First-principles data

Task: estimate the HSE06 result for W on Hf's site next to a vacancy of O in monoclinic HfO2 (P21/c) (charge 0, spin 1, on the O site with 4 Hf at a mean 2.20 Å, about C1 symmetry, nucleus: Hf with 6 O at 2.02 to 2.24 Å, 3.36 Å from the atom with the most spin).
Answer: spin-up minus spin-down electron count in the atom's Voronoi cell -0.012 electrons, l = 0 projected spin population in the atom's PAW sphere -0.001 electrons, site-projected net spin of p character (PAW sphere) -0.001 electrons and d-orbital spin population in the atom's PAW sphere -0.001 electrons

Q: What does PBEsol on HSE06 geometries give for Al on Si's site next to Au on Si's site in diamond cubic Si (Fd-3m) (charge 0, spin 1, about C3v symmetry, nucleus: Si with 4 Si at 2.36 to 2.37 Å, 5.78 Å from the atom with the most spin, mean of 3 alike) (remark: the ground state is unsure)?
A: The spin-up minus spin-down electron count in the atom's Voronoi cell is 0.019 electrons.